Simulation summary

Within TASK, extra Si atom at an interstitial site near the SiO$_2$/Si$_3$N$_4$ interface (in a-Si$_3$N$_4$, 2.3 Å from interface 1, nearest neighbours 2 N (q = +2) and 1 N + 3 Si (q = -2)) (remark: one site in one model; includes a wider rearrangement of the stack; the defect moves or rebonds away from this site; not converged with the cell's size; the same calculation in HSE06 missed its lab check) is found to have an effective correlation energy U (negative for negative-U behavior), charge state -1 of 0.75 eV.

Within hybrid DFT (HSE06), V_O near the SiO$_2$/4H-SiC interface, polar (0001) and (000-1) faces (4H-SiC(000$\bar{1}$)/a-SiO$_2$, C face, interface 2, 1.7 Å into a-SiO$_2$, site coordinated by 2 Si) (remark: one site in one model; involves a charge that breaks a bond of the interface's own; this method missed its lab check) is found to have an effective correlation energy U (negative for negative-U behavior), charge state 0 of 1.68 eV and an effective correlation energy U (negative for negative-U behavior), charge state -1 of 0.92 eV.

Within DFT (r2SCAN), interstitial H in the near-interface region of the SiO$_2$/GaN(1$\bar{1}$00) system (host a-SiO$_2$, depth from interface 1: 2.1 Å, bonded neighbors: 1 O at q = +1, 1 Ga at q = -1) (remark: one site in one model; the H stays a proton, with its electrons on the stack's own atoms; its depth differs with its charge; the same calculation in HSE06 missed its lab check) is found to have an effective correlation energy U (negative for negative-U behavior), charge state 0 of -0.10 eV.

O interstitial near the amorphous Al$_2$O$_3$/amorphous InGa$_3$Zn$_2$O$_8$ interface (d = 0.8 Å into a-InGa$_3$Zn$_2$O$_8$ (interface 1), coordination 1 O + 1 Zn for charge +1 and 1 Al + 1 Ga + 1 Zn for charge -2) was studied in hybrid DFT (HSE06) (remark: one site in one model; includes a wider rearrangement of the stack; the defect moves or rebonds away from this site; not converged with the cell's size; its depth differs with its charge; this method missed its lab check), where its effective correlation energy U (negative for negative-U behavior), charge state -1 equals -1.27 eV.

Within DFT (r2SCAN), interstitial O near the interface of SiO2 on Si0.5Ge0.5(001) strained to Si (0.9 Å into the Si0.5Ge0.5 from interface 2, bonded to 1 Ge + 1 Si at charge 0, bonded to 2 Si at charge -2) (remark: one site in one model; its rebonding leaves an atom further out short of a bond; its depth differs with its charge; the same calculation in HSE06 missed its lab check) is found to have an effective correlation energy U (negative for negative-U behavior), charge state -1 of -0.61 eV.

O interstitial near the amorphous Al$_2$O$_3$/amorphous In$_3$GaZn$_2$O$_8$ interface (2.4 Å into amorphous In$_3$GaZn$_2$O$_8$ from interface 1, bonded to 2 Ga + 1 O at charge +2 and to 2 Ga + 1 Zn at charge -2) was studied in DFT (r2SCAN) (remark: one site in one model; the defect moves or rebonds away from this site; not converged with the cell's size; its depth differs with its charge; the same calculation in HSE06 missed its lab check), where its effective correlation energy U (negative for negative-U behavior), charge state -1 equals -0.78 eV.

Ga replacing As near the interface between a HfO$_2$ overlayer and GaAs(110) (depth 7.3 Å into GaAs from interface 1 (top GaAs(110)/HfO$_2$ interface), bonded to 4 Ga) was studied in HISS (remark: one site in one model; the same calculation in HSE06 missed its lab check), where its effective correlation energy U (negative for negative-U behavior), charge state +1 equals 0.30 eV, its effective correlation energy U (negative for negative-U behavior), charge state 0 equals 0.35 eV and its effective correlation energy U (negative for negative-U behavior), charge state -1 equals 0.37 eV.

a near-interface oxygen vacancy in the Al$_2$O$_3$/In-terminated InP(001) stack (1.1 Å into the amorphous Al2O3 from interface 1, the upper cation-terminated (001) face of InP against Al2O3, at a site bonded to 2 Al + 1 In) was studied in TASK (remark: one site in one model; a lower structure may be missing; the same calculation in HSE06 missed its lab check), where its effective correlation energy U (negative for negative-U behavior), charge state +1 equals 0.42 eV.

Within hybrid DFT (HSE06), a missing arsenic atom near the interface of Al$_{0.25}$Ga$_{0.75}$As coherently grown on GaAs(001) (interface 1, 3.5 Å into GaAs, 4×Ga coordination) (remark: one site in one model; the defect moves or rebonds away from this site; not converged with the cell's size; this method missed its lab check) is found to have an effective correlation energy U (negative for negative-U behavior), charge state -1 of 0.58 eV and an effective correlation energy U (negative for negative-U behavior), charge state -2 of -0.46 eV.

Within hybrid DFT (HSE06), interstitial O in the near-interface region of the Al$_2$SiO$_5$/GaN(0001) system (1.3 Å into the GaN from interface 2, the N face, (000-1), of GaN against Al2SiO5, bonded to 4 Ga at charge +2, bonded to 3 Ga at charge -2) (remark: one site in one model; includes a wider rearrangement of the stack; this method missed its lab check) is found to have an effective correlation energy U (negative for negative-U behavior), charge state 0 of 1.60 eV and an effective correlation energy U (negative for negative-U behavior), charge state -1 of -0.39 eV.

oxygen vacancy (V_O) close to the interface between amorphous La$_2$O$_3$ and amorphous HfO$_2$ (site in the amorphous HfO$_2$ film, 0.4 Å off interface 2, bonds to 3 hafnium and 1 lanthanum) was studied in HISS (remark: one site in one model; not converged with the cell's size; the same calculation in HSE06 missed its lab check), where its effective correlation energy U (negative for negative-U behavior), charge state 0 equals 0.67 eV and its effective correlation energy U (negative for negative-U behavior), charge state -1 equals 0.18 eV.

an O vacancy near the interface of orthorhombic HfO2(100) on amorphous SiO2 (2.1 Å into the amorphous SiO2 from interface 2, at a site bonded to 2 Si) was studied in HISS (remark: one site in one model; not converged with the cell's size; the same calculation in HSE06 missed its lab check), where its effective correlation energy U (negative for negative-U behavior), charge state +1 equals -1.89 eV.